First-principles data

crystal; symmetry; case; functional; remark; result; measured
4H-SiC; -; Ag-on-Si substitution (AgSi), on the hexagonal site of Si, net spin 3 μB at charge 0 and 2 μB at charge -1; DD-r²SCAN + one-dimensional multiphonon theory with HSE06 coupling; "the spin is unsure; other routes probably dominate; such values missed their lab check badly, and real capture can be far faster"; direct MPE hole capture cross section at 300 K (initial charge -1) 1.7e-24 cm²; -
Al3Ni2; No. 164; Cl interstitial defect (Cl_i); PBEsol + defect scattering theory; "not checked against measurements; a host atom left its site as it relaxed"; Δρ0,avg/c in the dilute limit 37.4 μΩ cm per at.%; -
adlayer of ScCp on Sc/Si-terminated ScSi(010) (axes c < a < b); -; 1.16 nm² cell; rev-vdW-DF2; lies above a mixture of thinner and denser layers in rev-vdW-DF2; "work function at a coverage of 1.7 per nm² 3.03 eV; work function at a coverage of 2.6 per nm² 3.02 eV"; -
In3Sr; No. 194; r2SCAN structure; r²SCAN; -; "a-axis ρ₀λ figure of merit in the constant-mean-free-path approximation 17.0 ×10⁻¹⁶ Ω m²; product of bulk resistivity and electron mean free path for current along c, with constant mean free path 10.0 ×10⁻¹⁶ Ω m²; ρ×λ figure of merit (constant mean free path, from the isotropic average of the conductivity tensor) 13.8 ×10⁻¹⁶ Ω m²"; -
O-vacancy defect near the interface of an amorphous SiO2 film on amorphous InGaZnO4 (model #2); -; 3.2 Å into the amorphous InGaZnO4 from interface 1, at a site bonded to 2 Ga + 1 Zn; TASK; "one site in one model; a nearby site is lower; a lower state of another sort isn't counted; not converged with the cell's size; a lower structure may be missing; the same calculation in HSE06 missed its lab check"; effective Hubbard correlation energy U of the defect at charge +1 -0.60 eV; -
the reaction SiH3SiH2SiH2* → SiH2SiH2* + SiH3* on Si-terminated tetragonal MoSi2(112); -; -; harmonic transition-state theory on r²SCAN+rVV10//rev-vdW-DF2; the same calculation in rev-vdW-DF2 missed its lab check on barriers; "log10(kf/s⁻¹) at 200 °C 3.2; log10(kf/s⁻¹) at 300 °C 4.8; log10(kf/s⁻¹) at 400 °C 5.9; log10 of the backward rate constant in site⁻¹ s⁻¹ at 300 °C and unit coverages -3.2"; -
wurtzite ZnO; -; F-N pair (FO–NO), charge +1, spin 1/2, about Cs symmetry, nucleus: O with 4 Zn at 1.92 to 1.99 Å, 3.24 Å from the atom with the most spin, mean of 2 alike; PBEsol on HSE06 geometries; -; "a_iso(¹⁷O) -0.67 MHz; A_dip(¹⁷O) (A∥ = A_iso + 2A_dip) -3.22 MHz; eQV_zz/h at the ¹⁷O nucleus -0.68 MHz; atomic spin population (Voronoi partitioning) 0.018 electrons"; -
W; Im-3m; -; rev-vdW-DF2; -; energy of cohesion 8.73 eV per atom; cohesive energy = 8.67 eV per atom (298 K)
Lu-substituted wurtzite AlN (33.3% cation-site substitution); -; stress-free, one quasi-random Al32Lu16N48 cell, single domain; r²SCAN; not checked against measurements; "stiffness matrix element C11 283 GPa; stiffness matrix element C12 135 GPa; stiffness matrix element C13 125 GPa; stiffness matrix element C33 229 GPa; stiffness matrix element C44 89 GPa"; -
zinc-blende Si0.5Ge0.5; No. 216; B-vacancy pair (BGe–VSi), an ordered alloy, charge -1, spin 1, about C3v symmetry, nucleus: Ge with 3 Si at 2.42 Å, with the most spin, mean of 3 alike; r²SCAN on HSE06 geometries; "the ground state is unsure; the isotropic part lacks core polarization"; "a_iso(⁷³Ge) -105 MHz; anisotropic ⁷³Ge hyperfine coupling constant b (A∥ = a + 2b) -6.69 MHz"; -
Ir(111) clean surface; -; reaction H2O → OH* + H* (dissociative adsorption), 1.02 nm² cell; RPBE//r²SCAN+rVV10; r2SCAN+rVV10 missed its lab check on barriers; "ΔE‡ (from the adsorbed state) 0.90 eV; energy of the transition state above the separated reactants 0.87 eV; activation energy of the reverse reaction 0.42 eV"; -
the reaction Mo(CH2CHCH2)Cp(CO)2* → Mo(cyclo[CCHCHCHCH])(CH2CHCH2)(CO)2* + H* on Mo(110) precovered with 2.9 CH2CHCH2 per nm²; -; 1.75 nm² cell; harmonic transition-state theory on rev-vdW-DF2; "this method missed its lab check on clean surfaces' barriers; the layer rearranges into a higher form than its reference, and a lower one may exist; the search may have missed a lower arrangement of the layer; may be too fast, as any rise to the separated fragments isn't counted"; log10 of the reactive sticking probability at 300 °C, assuming no blocking by the layer 0.0; -
transition state of the gas-phase protolysis Ir(EtCp)(cod) + HCl → Ir(cod)Cl + EtCpH; -; "singlet path; EtCpH: 1-ethylcyclopentadiene, cod: 1,5-cyclooctadiene"; ωB97X-D3(BJ); -; "length of the developing hydrogen–carbon bond 1.20 Å; Mayer bond order of the developing hydrogen–carbon bond 0.68"; -
F_O defect in a-In-Ga-Zn-O with a cation ratio of In:Ga:Zn = 2:1:2; -; at an O site originally bonded to Ga at 1.94 Å, Zn at 1.98 Å, Zn at 1.99 Å, In at 2.22 Å, Fermi level at the conduction band minimum, against ½F2 and ½O2; r²SCAN; "a learned potential made the glass; not checked against measurements; one site in one model; in a larger cell the conduction band may take its electrons"; E_f (q = -1) 1.50 eV; -
sinoite (Si2ON2); -; C-on-Si substitution (CSi); HSE06; the host's gap may be too narrow; "transition level ε(0/2-) measured from the VBM 5.21 eV; transition level ε(0/2-) measured down from the CBM 1.39 eV"; -
N_O defect in a-In-Ga-Zn-O with a cation ratio of In:Ga:Zn = 1:4:1; -; at an O site originally bonded to Ga at 1.83 Å, Ga at 1.92 Å, Ga at 2.15 Å, Fermi level at the conduction band minimum, against ½N2 and ½O2; HSE06; "a learned potential made the glass; not checked against measurements, and a related check on crystals missed; one site in one model"; E_f (q = -1) 3.35 eV; -